* non-crystalline InGaZnO4, O atom (bonded to 1 In and 3 Zn; 2.66 Å from the defect) at an O vacancy holding two H (charge +2; as one H on metal and a hydroxyl; the missing O was bonded to 1 Ga and 3 Zn; nearest metals Zn at 1.8 Å, Zn at 1.9 Å, Zn at 2.7 Å, Ga at 3.1 Å and In at 3.4 Å): HSE06 on r²SCAN geometries (remark: such values missed their lab check; a learned potential made the glass; the sign means little, as η is near 1) ¹⁷O quadrupolar coupling constant C_Q 1.87 MHz